HfO2:Y (Pca2₁, 6.25% cation-site substitution, 1.56% of O sites vacant for charge balance), Hf30Y2O63 SQS supercell, one configuration, matched to the polar phase's (001) plane at -2% biaxial strain, own lowest-energy orientation; r²SCAN+rVV10; volume/cation 33.39 Å3; average in-plane stress (positive = tensile, negative = compressive) -1.1 GPa
tetragonal-phase HfO2 (P42/nmc) with substitutional carbon on 1.56% of the anion sublattice and 1.56% of oxygen sites left empty as compensating vacancies, no external stress, supercell composition Hf32CO62; r²SCAN+rVV10 (remark: the tetragonal cell is distorted, and is tetragonal only on average); volume/cation 33.22 Å3
wurtzite AlN with Ca on 16.7% of the cation sites and Ti on 16.7% of the cation sites, (0001) film at +3% biaxial strain, one quasi-random Al32Ca8Ti8N48 cell, lowest unconstrained path found for polarization reversal in 48 formula units; r²SCAN+rVV10; saddle-point volume per cation site 23.83 Å3; c/a ratio at the transition state 1.467; calculated E_g (at the transition state) 1.5 eV
non-polar orthorhombic (Pbcn) HfO2 with La on 6.25% of the cation sites and compensating vacancies on 1.56% of the O sites, clamped to the polar phase's (111) plane at +3% biaxial strain, in its own lowest orientation, one quasi-random Hf30La2O63 cell; r²SCAN+rVV10; volume/cation 36.68 Å3; average in-plane stress (positive = tensile, negative = compressive) 5.1 GPa
wurtzite AlN with Mg on 12.5% of the cation sites and Hf on 12.5% of the cation sites, with the dopants filling whole columns along c, stress-free, Al36Mg6Hf6N48 cell, lowest unconstrained path found for polarization reversal in 48 formula units; r²SCAN+rVV10; saddle-point volume per cation site 22.46 Å3; c/a ratio at the transition state 1.550; calculated E_g (at the transition state) 3.6 eV
antipolar orthorhombic (Pbca) Hf0.25Zr0.75O2 with Ge on 3.12% of the cation sites, stress-free, one quasi-random Zr24Hf7GeO64 cell; r²SCAN+rVV10; volume/cation 33.29 Å3
antipolar orthorhombic Pbca Hf0.75Zr0.25O2 with a titanium cation fraction of 6.25%, unstressed, disorder represented by a single Hf23Zr7Ti2O64 quasirandom cell; r²SCAN+rVV10; volume/cation 32.73 Å3
antipolar Pbca phase of ZrO2 with Al and V substituted on 6.25% and 6.25% of the cation sites, respectively, unstressed, disorder represented by a single Zr28Al2V2O64 quasirandom cell; r²SCAN+rVV10; volume/cation 32.77 Å3
ZrO2 + 6.25 at.% Ga (cation basis), orthorhombic Pbca, antipolar, with 1.56% of O sites empty to balance the dopant charge, Zr30Ga2O63 SQS supercell, one configuration, matched to the polar phase's (111) plane at -3% biaxial strain, own lowest-energy orientation; r²SCAN+rVV10; volume/cation 32.45 Å3; average in-plane stress (positive = tensile, negative = compressive) -11.4 GPa
Hf0.5Zr0.5O2 (polar orthorhombic, Pca2_1) co-doped with Al on 6.25% and Ti on 3.12% of cation sites, with charge-compensating vacancies on 1.56% of the O sublattice, zero stress, single Zr15Hf14Al2TiO63 SQS, lowest-energy unconstrained switching path found, 32 f.u. reversed; r²SCAN+rVV10; saddle-point volume per cation site 33.28 Å3; calculated E_g (at the transition state) 3.6 eV
ZrO2 + 6.25 at.% La (cation basis), orthorhombic Pbca, antipolar, with 1.56% of O sites empty to balance the dopant charge, Zr30La2O63 SQS supercell, one configuration, matched to the polar phase's (111) plane at -1% biaxial strain, own lowest-energy orientation; r²SCAN+rVV10; volume/cation 33.93 Å3; average in-plane stress (positive = tensile, negative = compressive) -3.7 GPa
cubic rocksalt (B1) GaN with lithium and tantalum substituting 8.33% and 8.33% of the cations, respectively, unstressed, disorder represented by a single Ga40Li4Ta4N48 quasirandom cell; r²SCAN+rVV10; volume/cation 19.05 Å3
HfO2:Y (Pca2₁, 12.5% cation-site substitution, 3.12% of O sites vacant for charge balance), (111) film under 0% biaxial strain, one quasirandom Hf28Y4O62 supercell, lowest of the unconstrained polarization-reversal paths found, 32 f.u. reversed; r²SCAN+rVV10; saddle-point volume per cation site 33.78 Å3; calculated E_g (at the transition state) 4.5 eV
HfO2:Be (Pca2₁, 3.12% cation-site substitution, 1.56% of O sites vacant for charge balance), (111) film under 0% biaxial strain, one quasirandom Hf31BeO63 supercell, lowest of the unconstrained polarization-reversal paths found, 32 f.u. reversed; r²SCAN+rVV10; saddle-point volume per cation site 33.04 Å3; calculated E_g (at the transition state) 4.8 eV
ZrO2 + 12.5 at.% Al (cation basis), orthorhombic Pbca, antipolar, with 3.12% of O sites empty to balance the dopant charge, Zr28Al4O62 SQS supercell, one configuration, matched to the polar phase's (001) plane at +2% biaxial strain, own lowest-energy orientation; r²SCAN+rVV10; volume/cation 33.78 Å3; average in-plane stress (positive = tensile, negative = compressive) 7.8 GPa
tetragonal (P42/nmc) HfO2:Na with Na at a cation-site fraction of 6.25% and compensating V_O at an O-site fraction of 4.69%, unstressed, disorder represented by a single Hf30Na2O61 quasirandom cell; r²SCAN+rVV10 (remark: the tetragonal cell is distorted, and is tetragonal only on average); volume/cation 33.02 Å3
magnesium- and silicon-codoped wurtzite Al0.75Sc0.25N, with 4.17% and 4.17% of cation sites occupied, respectively, zero pressure, single Al32Sc12Si2Mg2N48 SQS realization, uniform (no nucleation or domain walls) switching through the layered hexagonal structure; r²SCAN+rVV10; saddle-point volume per cation site 21.42 Å3; c/a ratio at the transition state 1.290; calculated E_g (at the transition state) 2.4 eV
ZrO2 in the polar orthorhombic Pca2_1 phase, (011) epitaxial film, -2% biaxial strain, polarization reversal of 32 formula units along the lowest path found without constraints; r²SCAN+rVV10; saddle-point volume per cation site 33.26 Å3; calculated E_g (at the transition state) 4.5 eV
cubic rocksalt (B1) AlN with lithium and vanadium substituting 8.33% and 8.33% of the cations, respectively, unstressed, disorder represented by a single Al40Li4V4N48 quasirandom cell; r²SCAN+rVV10; volume/cation 16.63 Å3
N-doped Pca2₁ ZrO2 with N substituting on 3.12% of the anion sublattice and compensating O vacancies on 1.56% of O sites, (111) film, -2% biaxial, Zr32O61N2 cell, uniform switching via Pbcm (O across cation planes); r²SCAN+rVV10; saddle-point volume per cation site 32.75 Å3; calculated E_g (at the transition state) 3.1 eV
Ti-doped polar orthorhombic Hf0.5Zr0.5O2 (Pca2₁) with Ti on 12.5% of cation sites, (111)-oriented film at -2% epitaxial strain, biaxial, one Hf14Zr14Ti4O64 special quasirandom structure, uniform switching through the t-phase; r²SCAN+rVV10 (remark: the tetragonal structure is distorted); saddle-point volume per cation site 32.84 Å3; calculated E_g (at the transition state) 3.5 eV
wurtzite GaN with Sr on 25% of the cation sites and Ti on 25% of the cation sites, stress-free, one quasi-random Ga24Sr12Ti12N48 cell; r²SCAN+rVV10; volume/cation 26.95 Å3; c/a ratio 1.567; average internal parameter u 0.3885
lanthanum- and chlorine-doped ZrO2 in the nonpolar Pbcn o-phase (6.25% of cation sites and 3.12% of anion sites, respectively), unstressed, disorder represented by a single Zr30La2O62Cl2 quasirandom cell; r²SCAN+rVV10; volume/cation 36.77 Å3
B3-type GaN with cation-site occupancies of 4.17% Li and 4.17% P, unstressed, disorder represented by a single Ga44Li2P2N48 quasirandom cell; r²SCAN+rVV10; volume/cation 22.38 Å3